crystal, space group, system, functional, remark, result, lab value
MgZnS2, P-4m2, under +1.5% of biaxial strain in the (001) plane, HSE06, -, calculated width of the largest electronic gap close to EF 3.745 eV; calculated electronic gap between occupied and empty levels 3.745 eV, -
Cs2GeSe4, P-1, "neutral selenium on the germanium site (SeGe), 28-atom cell", HSE06, -, calculated width of the largest electronic gap close to EF 1.599 eV; calculated electronic gap between occupied and empty levels 1.599 eV, -
Cs6Li6Fe6AsS11, P1, -, HSE06, doubtful, calculated width of the largest electronic gap close to EF 1.157 eV, -
2H-tin disulfide, P-3m1, "tellurium replacing tin (TeSn), 1 in 9", HSE06, -, calculated width of the largest electronic gap close to EF 1.694 eV; calculated electronic gap between occupied and empty levels 1.694 eV, "undoped SnS2 (hexagonal, P-3m1): band gap 2.3 eV"
LiScPdSn, F-43m, -, M06-SX, -, calculated width of the largest electronic gap close to EF 0.626 eV; calculated electronic gap between occupied and empty levels 0.626 eV, -
In2Al4As3Sb3, Cm, "Ga substituting for Al (site 1 of 4), 6.25% Ga", HISS, -, calculated width of the largest electronic gap close to EF 1.401 eV; calculated electronic gap between occupied and empty levels 1.401 eV, -
Ca4Ta4SO13, P1, close pair, r²SCAN+rVV10, -, calculated width of the largest electronic gap close to EF 2.034 eV; calculated electronic gap between occupied and empty levels 2.034 eV, -
GeSb4STe6, P-3m1, -, HSE06, -, calculated width of the largest electronic gap close to EF 0.496 eV; calculated electronic gap between occupied and empty levels 0.496 eV, -